clean Si(001)-(2×1) surface, reaction SiH2Br2(g) → SiH2Br* + Br* (dissociative adsorption; the two halves go to the two atoms of one dimer) at whichever two nearby dimer atoms give the lowest path (bare Si and bare Si), cell cross-section 2.36 nm² parallel to the surface
functional: transition-state theory on r²SCAN+rVV10
remark: this method missed its lab check on barriers
log10 of the rate constant in s⁻¹ from the adsorbed state at 800 °C: 11.9
log10 of the rate constant in s⁻¹ from the adsorbed state at 1000 °C: 11.9

silanol-terminated SiO2(101) in the α-cristobalite structure, α_OH = 4.9 OH/nm² (single silanols only), reaction O-Si(nPr)Cl2* + H2O → O-SiCl2(OH)* + C3H8 (co-reactant's ligand exchange; following O-H* + Si(nPr)Cl3 → O-Si(nPr)Cl2* + HCl; the grafted Si is bonded to one O of the surface), cell cross-section 1.63 nm² parallel to the surface
functional: transition-state theory on RPBE//r²SCAN+rVV10
remark: r2SCAN+rVV10 missed its lab check on barriers; a higher saddle may lie on the way
log10 of the rate constant in s⁻¹ from the adsorbed state at 300 °C: -9.6
log10 of the rate constant in s⁻¹ from the adsorbed state at 400 °C: -6.4